Calculated properties

compound  system  theory  remark  result
a free-standing (-101) film of 8 cation layers cut from monoclinic (P21/c) Hf0.5Zr0.5O2  Hf and Zr in alternate planes, with 2 H2O taken up on each face per 35 Å² cell  one-shot HSE06 on r2SCAN+rVV10 orbitals and geometries  not checked against measurements  energy relative to the bulk monoclinic (P21/c) phase and free H2O at 0 K 34.4 meV per cation
free-standing (211) slab of antipolar orthorhombic (Pbca) HfO2 with 5 cation layers  indexed on a 10.0 × 5.2 × 5.0 Å cell, with 4 H2O taken up on each face per 89 Å² cell  LDA on r2SCAN+rVV10 geometries  not checked against measurements  energy relative to the bulk monoclinic (P21/c) phase and free H2O at 0 K 98.3 meV per cation; energy of the crystal that it was cut from relative to the bulk monoclinic (P21/c) phase 28.9 meV per cation
free-standing (100) slab of antipolar orthorhombic (Pbca) ZrO2 with 6 cation layers  indexed on a 10.1 × 5.3 × 5.1 Å cell, with 3 H2O taken up on each face per 27 Å² cell  r2SCAN on r2SCAN+rVV10 geometries  not checked against measurements  energy relative to the bulk monoclinic (P21/c) phase and free H2O at 0 K -95.5 meV per cation; energy of the crystal that it was cut from relative to the bulk monoclinic (P21/c) phase 39.8 meV per cation